DFT results

At the PBEsol on HSE06 geometries level, F incorporated on the O sublattice complexed with Ge incorporated on the Si sublattice in alpha-quartz silica (charge 0, spin 1/2, about C1 symmetry, nucleus: O with 2 Si at 1.62 Å, 3.24 Å from the atom with the most spin) shows an isotropic ¹⁷O hyperfine coupling a of -10.3 MHz, an axial ¹⁷O hyperfine coupling b (A∥ = a + 2b) of -1.94 MHz, a quadrupole coupling eQVzz/h of ¹⁷O of -5.11 MHz and a net spin on the atom (in its Voronoi cell) of 0.024 electrons.